Calculated properties

reaction TiCl4* → TiCl3* + Cl* on Al-terminated γ-TiAl(110) precovered with 17.5 Al per nm², 1.37 nm² of surface per periodic cell
functional: harmonic transition-state theory on optB88-vdW//rev-vdW-DF2
remark: the same calculation in rev-vdW-DF2 missed its lab check on clean surfaces' barriers; DFT didn't follow the whole path; may be too fast, as any rise to the separated fragments isn't counted
decadic logarithm of the forward rate coefficient in s⁻¹ at 200 °C: 10.2
decadic logarithm of the forward rate coefficient in s⁻¹ at 300 °C: 10.6
decadic logarithm of the forward rate coefficient in s⁻¹ at 400 °C: 10.9
log10 γ at 300 °C, γ = reaction probability per gas-surface collision: 0.0

decomposition of CH2CHCH* into CHCHCH* and H* over Ni/Si-terminated NiSi(010) (lattice constants ordered b < a < c)
functional: harmonic transition-state theory on rev-vdW-DF2
remark: this method missed its lab check on barriers
decadic logarithm of the forward rate coefficient in s⁻¹ at 200 °C: 4.0
decadic logarithm of the forward rate coefficient in s⁻¹ at 300 °C: 5.7
decadic logarithm of the forward rate coefficient in s⁻¹ at 400 °C: 6.9
log10(k_rev/s⁻¹) at 300 °C, per site at unit coverages: 5.9

the reaction Si(CH3)2(N(C(CH3)(NCH3))(CH3))* → Me-amd* + Si(CH3)2* on Co(0001), Me-amd: N,N'-dimethylacetamidinate
functional: harmonic transition-state theory on optB88-vdW//rev-vdW-DF2
remark: the same calculation in rev-vdW-DF2 missed its lab check on barriers
decadic logarithm of the forward rate coefficient in s⁻¹ at 200 °C: 10.0
decadic logarithm of the forward rate coefficient in s⁻¹ at 300 °C: 10.5
decadic logarithm of the forward rate coefficient in s⁻¹ at 400 °C: 10.9
log10(k_rev/s⁻¹) at 300 °C, per site at unit coverages: 9.3

H2O(a) → OH(a) + H(a) on the Ru(0001) surface with a preadsorbed fluorine density of 11.8 atoms/nm², 1.02 nm² of surface per periodic cell
functional: harmonic transition-state theory on rev-vdW-DF2
remark: this method missed its lab check on clean surfaces' barriers; the barrier may be too high, as the path starts above the reactants' lowest state
decadic logarithm of the forward rate coefficient in s⁻¹ at 200 °C: -9.5
decadic logarithm of the forward rate coefficient in s⁻¹ at 300 °C: -5.6
decadic logarithm of the forward rate coefficient in s⁻¹ at 400 °C: -2.7
log10(k_rev/s⁻¹) at 300 °C, per site at unit coverages: 7.0
log10 γ (reaction probability per gas-phase collision with the surface, no blocking by the layer, 300 °C): -9.9

surface reaction SiHI2(a) → SiHI(a) + I(a) on the Si termination of HfSi(210) (unit cell axes b < c < a)
functional: harmonic transition-state theory on RPBE//rev-vdW-DF2
remark: an adsorbate has partly split
decadic logarithm of the forward rate coefficient in s⁻¹ at 200 °C: 10.5
decadic logarithm of the forward rate coefficient in s⁻¹ at 300 °C: 10.8
decadic logarithm of the forward rate coefficient in s⁻¹ at 400 °C: 11.0

Al(N(CH3)2)2(EtCp)_ads → Al(N(CH3)2)(EtCp)_ads + N(CH3)2_ads on the Al/Ru-terminated RuAl (110) surface
functional: harmonic transition-state theory on optB88-vdW//rev-vdW-DF2
remark: the same calculation in rev-vdW-DF2 missed its lab check on barriers; an adsorbate's ring lies on the surface, and has nearly left its metal
decadic logarithm of the forward rate coefficient in s⁻¹ at 200 °C: 0.8
decadic logarithm of the forward rate coefficient in s⁻¹ at 300 °C: 3.1
decadic logarithm of the forward rate coefficient in s⁻¹ at 400 °C: 4.7
log10(k_rev/s⁻¹) at 300 °C, per site at unit coverages: 7.0

the reaction CH3OH* → CH3* + OH* on Rh(111) precovered with 1.9 (EtCp) per nm², 1.57 nm² cell
functional: harmonic transition-state theory on RPBE//rev-vdW-DF2
decadic logarithm of the forward rate coefficient in s⁻¹ at 200 °C: -11.6
decadic logarithm of the forward rate coefficient in s⁻¹ at 300 °C: -7.5
decadic logarithm of the forward rate coefficient in s⁻¹ at 400 °C: -4.5
log10(k_rev/s⁻¹) at 300 °C, per site at unit coverages: -4.4
log10 γ (reaction probability per gas-phase collision with the surface, no blocking by the layer, 300 °C): -23.4

SiHCl3* → SiCl3* + H* on F-precovered, Si-terminated tetragonal WSi2(112) (14.5 F/nm²), 1.24 nm² of surface per periodic cell
functional: harmonic transition-state theory on RPBE//rev-vdW-DF2
remark: the surface itself rearranges; the layer rearranges into a lower form than its reference; the layer has a lower arrangement that the search missed; counts from the reactant's rearranged layer; may include a further rebuilding of the surface; the barrier may be too low, as DFT didn't follow the whole path; may be too fast, as any rise to the separated fragments isn't counted; the reactant is unbound in this method, so this means little
decadic logarithm of the forward rate coefficient in s⁻¹ at 200 °C: -8.3
decadic logarithm of the forward rate coefficient in s⁻¹ at 300 °C: -4.6
decadic logarithm of the forward rate coefficient in s⁻¹ at 400 °C: -2.0

reaction Sc(MeCp)3* → Sc(cyclo[C(CH2)CHCHCHCH])(MeCp)2* + H* on Al/Sc-terminated Al3Sc(111) precovered with 6.9 H per nm², 2.03 nm² of surface per periodic cell
functional: harmonic transition-state theory on r2SCAN+rVV10//rev-vdW-DF2
remark: the same calculation in rev-vdW-DF2 missed its lab check on clean surfaces' barriers; the surface itself rearranges; the barrier may be too high, as the path starts above the reactants' lowest state; the search may have missed a lower arrangement of the layer; may be too fast, as any rise to the separated fragments isn't counted
decadic logarithm of the forward rate coefficient in s⁻¹ at 200 °C: -0.1
decadic logarithm of the forward rate coefficient in s⁻¹ at 300 °C: 2.2
decadic logarithm of the forward rate coefficient in s⁻¹ at 400 °C: 3.8

the reaction Hf(MeCp)2(NH)* + H* → Hf(MeCp)(NH)* + MeCpH* on Hf/N-terminated HfN(100), MeCpH: 1-methylcyclopentadiene
functional: harmonic transition-state theory on rev-vdW-DF2
remark: this method missed its lab check on barriers; an adsorbate's ring lies on the surface, and has nearly left its metal; the barrier may be far too high, as the path may not begin at the reactant's lowest pose; only an estimate, as no saddle converged
log10 k_fwd (s⁻¹ per site, unit coverages) at 200 °C: -3.9
log10 k_fwd (s⁻¹ per site, unit coverages) at 300 °C: -0.9
log10 k_fwd (s⁻¹ per site, unit coverages) at 400 °C: 1.2

decomposition of adsorbed MoP(PF3)2 to adsorbed MoP(PF3) and PF3 over the Mo/N-terminated (001) surface of β-Mo2N
functional: harmonic transition-state theory on rev-vdW-DF2
remark: this method missed its lab check on barriers; the barrier may be too low, as DFT didn't follow the whole path
decadic logarithm of the forward rate coefficient in s⁻¹ at 200 °C: 0.7
decadic logarithm of the forward rate coefficient in s⁻¹ at 300 °C: 2.9
decadic logarithm of the forward rate coefficient in s⁻¹ at 400 °C: 4.5
log10(k_rev/s⁻¹) at 300 °C, per site at unit coverages: 2.4

the reaction Pt(cod)* + O* → Pt(cyclo[CH2CH2CHCHCH2CHCHCH])* + OH* on Pt(111), cod: 1,5-cyclooctadiene
functional: harmonic transition-state theory on r2SCAN+rVV10//rev-vdW-DF2
remark: the same calculation in rev-vdW-DF2 missed its lab check on barriers
log10 k_fwd (s⁻¹ per site, unit coverages) at 200 °C: 0.1
log10 k_fwd (s⁻¹ per site, unit coverages) at 300 °C: 2.4
log10 k_fwd (s⁻¹ per site, unit coverages) at 400 °C: 4.0
log10(k_rev/s⁻¹) at 300 °C, per site at unit coverages: 4.6

reaction Ru(chd)(CO)3* → Ru(cyclo[CH2CHCHCHCHCH])(CO)3* + H* on Ru/Si-terminated CsCl-type RuSi(110), chd: 1,3-cyclohexadiene
functional: harmonic transition-state theory on rev-vdW-DF2
remark: this method missed its lab check on barriers; the barrier may be too low, as DFT didn't follow the whole path; the barrier may be far too high, as the path may not begin at the reactant's lowest pose
decadic logarithm of the forward rate coefficient in s⁻¹ at 200 °C: -6.1
decadic logarithm of the forward rate coefficient in s⁻¹ at 300 °C: -2.4
decadic logarithm of the forward rate coefficient in s⁻¹ at 400 °C: 0.2
log10 γ at 300 °C, γ = reaction probability per gas-surface collision: -5.9

CH3CH(CH3)OH(a) → CH3C(CH3)OH(a) + H(a) on the Mo(110) surface with a preadsorbed iodine density of 5.3 atoms/nm², 1.12 nm² of surface per periodic cell
functional: harmonic transition-state theory on r2SCAN+rVV10//rev-vdW-DF2
remark: the same calculation in rev-vdW-DF2 missed its lab check on clean surfaces' barriers; the layer rearranges into a higher form than its reference, and a lower one may exist; may be too fast, as any rise to the separated fragments isn't counted
decadic logarithm of the forward rate coefficient in s⁻¹ at 200 °C: -4.2
decadic logarithm of the forward rate coefficient in s⁻¹ at 300 °C: -1.3
decadic logarithm of the forward rate coefficient in s⁻¹ at 400 °C: 0.7
log10 γ (reaction probability per gas-phase collision with the surface, no blocking by the layer, 300 °C): -11.0

the reaction MoO2Br2* + SiCl3* → MoO2Br* + SiBrCl3* on Si-terminated Mo5Si3(110)
functional: harmonic transition-state theory on rev-vdW-DF2
remark: this method missed its lab check on barriers; only an estimate, as no saddle converged
log10 k_fwd (s⁻¹ per site, unit coverages) at 200 °C: -1.2
log10 k_fwd (s⁻¹ per site, unit coverages) at 300 °C: 1.4
log10 k_fwd (s⁻¹ per site, unit coverages) at 400 °C: 3.3
log10(k_rev/s⁻¹) at 300 °C, per site at unit coverages: 9.6

Si3H8* → SiH3SiH2* + SiH3* on Si-terminated Mo3Si(110) with 3.7 N(CH3)2 nm⁻² preadsorbed, 1.35 nm² of surface per periodic cell
functional: harmonic transition-state theory on optB88-vdW//rev-vdW-DF2
remark: the same calculation in rev-vdW-DF2 missed its lab check on clean surfaces' barriers; the layer rearranges into a higher form than its reference, and a lower one may exist; an adsorbate has partly split; the search may have missed a lower arrangement of the layer
decadic logarithm of the forward rate coefficient in s⁻¹ at 200 °C: 9.8
decadic logarithm of the forward rate coefficient in s⁻¹ at 300 °C: 10.3
decadic logarithm of the forward rate coefficient in s⁻¹ at 400 °C: 10.6
log10(k_rev/s⁻¹) at 300 °C, per site at unit coverages: 5.4

the reaction Al(EtCp)Cl2* → AlCl2* + (EtCp)* on Al-terminated NiAl(100)
functional: harmonic transition-state theory on optB88-vdW//rev-vdW-DF2
remark: the same calculation in rev-vdW-DF2 missed its lab check on barriers; an adsorbate's ring lies on the surface, and has nearly left its metal
decadic logarithm of the forward rate coefficient in s⁻¹ at 200 °C: 12.3
decadic logarithm of the forward rate coefficient in s⁻¹ at 300 °C: 12.4
decadic logarithm of the forward rate coefficient in s⁻¹ at 400 °C: 12.4

reaction CH2C(C)CH* → CH2CC* + CH* on Al/Cu-terminated η2-CuAl(001) (axes b < c < a)
functional: harmonic transition-state theory on optB88-vdW//rev-vdW-DF2
remark: the same calculation in rev-vdW-DF2 missed its lab check on barriers
decadic logarithm of the forward rate coefficient in s⁻¹ at 200 °C: -1.6
decadic logarithm of the forward rate coefficient in s⁻¹ at 300 °C: 1.0
decadic logarithm of the forward rate coefficient in s⁻¹ at 400 °C: 2.8
log10(k_rev/s⁻¹) at 300 °C, per site at unit coverages: -0.9

CH2CH* dissociation to C2H2* and H* on C54-phase TiSi2(131) with mixed Si/Ti termination (indexed with a < b < c)
functional: harmonic transition-state theory on r2SCAN+rVV10//rev-vdW-DF2
remark: the same calculation in rev-vdW-DF2 missed its lab check on barriers
decadic logarithm of the forward rate coefficient in s⁻¹ at 200 °C: 6.6
decadic logarithm of the forward rate coefficient in s⁻¹ at 300 °C: 7.7
decadic logarithm of the forward rate coefficient in s⁻¹ at 400 °C: 8.5
log10(k_rev/s⁻¹) at 300 °C, per site at unit coverages: 8.5

the reaction CH2CHCH2* → CH2CHCH* + H* on Al/Rh-terminated RhAl(110) precovered with 5.9 AlCl per nm², 1.01 nm² cell
functional: harmonic transition-state theory on RPBE//rev-vdW-DF2
remark: an adsorbed state may be short-lived; a lower path, on which other bonds change too, may exist; only an estimate, as no saddle converged
decadic logarithm of the forward rate coefficient in s⁻¹ at 200 °C: -0.3
decadic logarithm of the forward rate coefficient in s⁻¹ at 300 °C: 2.1
decadic logarithm of the forward rate coefficient in s⁻¹ at 400 °C: 3.6
log10(k_rev/s⁻¹) at 300 °C, per site at unit coverages: 13.1

the reaction Al(CH3CH(CH2)CH3)2(CH2CHCH2)* → Al(CH3CH(CH2)CH3)2* + CH2CHCH2* on Al-terminated Ni2Al3(10-11)
functional: harmonic transition-state theory on r2SCAN+rVV10//rev-vdW-DF2
remark: the same calculation in rev-vdW-DF2 missed its lab check on barriers
decadic logarithm of the forward rate coefficient in s⁻¹ at 200 °C: 11.1
decadic logarithm of the forward rate coefficient in s⁻¹ at 300 °C: 11.4
decadic logarithm of the forward rate coefficient in s⁻¹ at 400 °C: 11.6
log10(k_rev/s⁻¹) at 300 °C, per site at unit coverages: 6.4
log10 γ at 300 °C, γ = reaction probability per gas-surface collision: 0.0

cleavage of Si2H6* into SiH3SiH2* + H* on a tetragonal MoSi2(112) slab terminated by Si and pre-covered by 2.4 (CH3)3CN per nm², 1.65 nm² of surface per periodic cell
functional: harmonic transition-state theory on r2SCAN+rVV10//rev-vdW-DF2
remark: the same calculation in rev-vdW-DF2 missed its lab check on clean surfaces' barriers
decadic logarithm of the forward rate coefficient in s⁻¹ at 200 °C: 4.1
decadic logarithm of the forward rate coefficient in s⁻¹ at 300 °C: 5.3
decadic logarithm of the forward rate coefficient in s⁻¹ at 400 °C: 6.2
log10(k_rev/s⁻¹) at 300 °C, per site at unit coverages: -1.3
log10 γ (reaction probability per gas-phase collision with the surface, no blocking by the layer, 300 °C): -7.1

the reaction Co(iPr-dad)2* → Co(iPr-dad)* + iPr-dad* on Co/Si-terminated CoSi(100) precovered with 2.6 CH3 per nm², 1.56 nm² cell, iPr-dad: 1,4-diisopropyl-1,4-diazabutadiene
functional: harmonic transition-state theory on optB88-vdW//rev-vdW-DF2
remark: the same calculation in rev-vdW-DF2 missed its lab check on clean surfaces' barriers; the program warned about an electronic state; no saddle, and the path may rise further; may be too fast, as any rise to the separated fragments isn't counted
decadic logarithm of the forward rate coefficient in s⁻¹ at 200 °C: -5.5
decadic logarithm of the forward rate coefficient in s⁻¹ at 300 °C: -2.5
decadic logarithm of the forward rate coefficient in s⁻¹ at 400 °C: -0.4

the reaction cyclo[C(CH2)CCHCHCH]* → cyclo[C(CH)CCHCHCH]* + H* on Si-terminated PtSi(011) (axes b < a < c) precovered with 15.8 Si per nm², 1.58 nm² cell
functional: harmonic transition-state theory on RPBE//rev-vdW-DF2
remark: the surface itself rearranges; the layer rearranges into a higher form than its reference, and a lower one may exist; the search may have missed a lower arrangement of the layer
decadic logarithm of the forward rate coefficient in s⁻¹ at 200 °C: -2.4
decadic logarithm of the forward rate coefficient in s⁻¹ at 300 °C: 0.3
decadic logarithm of the forward rate coefficient in s⁻¹ at 400 °C: 2.2